Calculated properties

NaMgVO4 (Cmcm) (-1% uniaxial strain along [001]) was studied in PBEsol, where its volume equals 12 Å³/atom.
In3AsSb2 (Cm) (Imm2 order) was studied in PBE, where its volume equals 34 Å³/atom.
Within PBE, WAl<sub>4</sub> (I4/m, no. 87) is found to have a volume of 15 Å³/atom.
HfTi<sub>2</sub>MoN<sub>4</sub> (P3m1, no. 156) (under 6 GPa pressure) was studied in PBEsol, where its volume equals 10 Å³/atom.